Compound  System  Functional  Remark  Core-level Hf 4f7/2 binding-energy shift (relative to the substrate's own line) [eV]
F-terminated monoclinic HfO2(001) (7.6 bridging F/nm²)  surface Hf atom (bonded to 4 O and 2 F, and to O of the adsorbate; 0.9 Å below the adsorbate-free surface's top heavy atom) beside intact adsorbed hexafluoroacetylacetone (enol), at a coverage of 0.95/nm²  PBEsol ΔSCF on r²SCAN+rVV10 geometries  its lab check passed, but had no case like this; one of several forms of this termination; the surface is metastable, as it has a lower form; at best metastable, as a reacted form is lower; less sure for a transition metal in a compound  -0.08